Ag2SiS3 (Cc), uniaxial [010] strain of -1%
functional: AM05
E_strained − E_unstrained: 0.365 meV/atom
axial stress under uniaxial loading (tensile positive): -0.604 GPa

AgLi2PS4 (I-42m), under +6.75% shear between [100] and [001]
functional: optB86b-vdW
E_strained − E_unstrained: 4.678 meV/atom
shear stress: 1.135 GPa

WO2 (Fm-3m), -1% equibiaxial strain in (001)
functional: PET-MAD-S 1.6 (machine-learned potential)
E_strained − E_unstrained: 3.616 meV/atom
mean in-plane stress σ∥ (positive = tensile): -6.048 GPa

AlNbO4 (P2/c), -1% biaxial strain in the (100) plane
functional: r2SCAN
E_strained − E_unstrained: 1.873 meV/atom
mean in-plane stress σ∥ (positive = tensile): -2.966 GPa

GeSe (R-3m), +2.4% shear strain between [1-100] and [11-20]
functional: r2SCAN+rVV10
E_strained − E_unstrained: 1.888 meV/atom
shear stress: 1.054 GPa

SrHgSi (P63/mmc), uniaxial [0001] strain of +0.8%
functional: r2SCAN
E_strained − E_unstrained: 0.353 meV/atom

B2 CoGa (Pm-3m), ε = +2% along [001], all other strain components zero
functional: PBEsol
E_strained − E_unstrained: 3.199 meV/atom
axial stress under uniaxial loading (tensile positive): 4.392 GPa

Rb3CuI2 (Immm), (001)-plane biaxial strain: +1.5%, cell clamped out of plane
functional: PBEsol
E_strained − E_unstrained: 1.305 meV/atom
mean in-plane stress σ∥ (positive = tensile): 0.316 GPa

In2AlNAs2 (I-4m2), +1% equibiaxial strain in (001)
functional: r2SCAN
E_strained − E_unstrained: 1.444 meV/atom
mean in-plane stress σ∥ (positive = tensile): 1.091 GPa

CaZnP (C2/m), uniaxial [010] strain of +2%
functional: PBEsol
E_strained − E_unstrained: 1.787 meV/atom
axial stress under uniaxial loading (tensile positive): 1.355 GPa

β-Y2Si2O7 (C2/m), +0.75% equibiaxial strain in (100)
functional: PBEsol
E_strained − E_unstrained: 0.851 meV/atom
mean in-plane stress σ∥ (positive = tensile): 1.405 GPa

Zr2Ta2SiGe (Imma), -1% biaxial strain in the (001) plane
functional: PET-OMAD-S (machine-learned potential)
E_strained − E_unstrained: 3.507 meV/atom
mean in-plane stress σ∥ (positive = tensile): -3.218 GPa

AgPbBr3 (Pm), +1.2% equibiaxial strain in (001)
functional: r2SCAN+rVV10
E_strained − E_unstrained: 0.860 meV/atom
mean in-plane stress σ∥ (positive = tensile): 0.314 GPa

AcZn2VN4 (I-42m), ε = +2% along [001], all other strain components zero
functional: r2SCAN+rVV10+SOC
E_strained − E_unstrained: 2.394 meV/atom
axial stress under uniaxial loading (tensile positive): 2.839 GPa

ScBi2SbS6 (P1), +1.2% uniaxial strain along [001]
functional: PET-OMAD-S (machine-learned potential)
E_strained − E_unstrained: 0.495 meV/atom
axial stress under uniaxial loading (tensile positive): 0.538 GPa

B2 RuAl (Pm-3m), uniaxial [001] strain of -2.4%
functional: PET-OMAD-S (machine-learned potential)
E_strained − E_unstrained: 4.762 meV/atom
axial stress under uniaxial loading (tensile positive): -4.967 GPa

O1-NiO2 (P-3m1), uniaxial [1-100] strain of +0.8%
functional: LDA
remark: doubtful: it relaxed to a cell whose proportions differ from the given one's by over 8%
E_strained − E_unstrained: 0.602 meV/atom
axial stress under uniaxial loading (tensile positive): 2.686 GPa

GeSiC2 (R3m), +2.4% shear strain between [1-100] and [0001]
functional: mBEEF
E_strained − E_unstrained: 1.318 meV/atom
shear stress: 2.724 GPa

Li3AgCl4 (R3m), +1% biaxial strain in the (0001) plane
functional: r2SCAN
E_strained − E_unstrained: 0.491 meV/atom
mean in-plane stress σ∥ (positive = tensile): 0.357 GPa

Mg3SSe2 (Immm), +1% biaxial strain in the (001) plane
functional: r2SCAN
E_strained − E_unstrained: 1.802 meV/atom
mean in-plane stress σ∥ (positive = tensile): 1.516 GPa

VMnAl2 (F-43m), uniaxial [110] strain of -2%
functional: PBEsol
E_strained − E_unstrained: 2.744 meV/atom
axial stress under uniaxial loading (tensile positive): -3.423 GPa

ScGaAl2N4 (P-42m), uniaxial [001] strain of -1.5%
functional: r2SCAN
E_strained − E_unstrained: 1.063 meV/atom
axial stress under uniaxial loading (tensile positive): -1.974 GPa

ordered InAs0.8Sb0.2 (I-4), under +3.6% shear between [001] and [110]
functional: GFN1-xTB (tight binding)
E_strained − E_unstrained: 1.971 meV/atom
shear stress: 0.615 GPa

Ga2AlN2P (Imm2), +2.4% equibiaxial strain in (001)
functional: PBEsol
E_strained − E_unstrained: 8.639 meV/atom
mean in-plane stress σ∥ (positive = tensile): 4.296 GPa